Calculated properties

DFT-r2SCAN predicts that Au₅Rh [#12] has a volume per atom of 16.9 A^3/atom.
SCAN+rVV10 gives Cu₃Mn [#221] (remark: not the ground state) a formation energy per atom of 0.01 eV per atom.
GFN1-xTB (tight binding) predicts that In3P2As [P-4m2] (P-4m2 order with 44% unlike pairs) has a bulk elastic modulus of 63 GPa.
rev-vdW-DF2 gives orthorhombic Sb₂Se₃ a mh* (harmonic average over directions) of 0.438 m0.
DFT-HSE06 gives Br₆MgSn [#149] an elastic tensor component C33 of 54.89 GPa, an elastic tensor component C44 of 13.83 GPa, a Poisson's ratio (Voigt–Reuss–Hill average) of 0.279, a longitudinal wave velocity of the polycrystalline aggregate of 3.239 km/s, an isotropic aggregate VS of 1.795 km/s and an elastic Debye temperature θD of 194.9 K.
DFT-r2SCAN predicts that BrCl₃Sn [#31] (at 2 GPa) has a conduction-band effective mass of 0.69 m0.
PET-OMAD-S (machine-learned potential) predicts that SnGe5N8 [F-43m] (on the lattice of SnSi5N8) has a longitudinal wave velocity of the polycrystalline aggregate of 8.994 km/s, an isotropic aggregate VS of 4.597 km/s and an elastic Debye temperature θD of 734.7 K.
DFT-r2SCAN gives CdHgS₄Zn₂ [#121] an a-axis lattice constant of 5.601 angstrom, a c-axis length of 11.47 angstrom, a density of 5.279 g cm⁻³ and a mean nearest-neighbor separation of 2.401 angstrom.
GFN1-xTB (tight binding) gives hcp Ru [P63/mmc] (remark: without LO-TO splitting) a highest optical phonon frequency at Γ of 197 cm-1.
GW (G0W0@r2SCAN) gives Ga₃O₇V [#160] a calculated energy gap of 5.66 eV.
DFT-PBEsol gives Ga₅In₂P₇ [#160] (+4.5% uniaxial strain along [0001]) a volume per atom of 22.2 A^3/atom.
CAM-B3LYP predicts that SSe₃Zn₄ [#6] (remark: doubtful: it includes the strain energy of another functional's geometry) has a total-energy difference E − E(ordered Pmn21) of 3.180 meV per atom.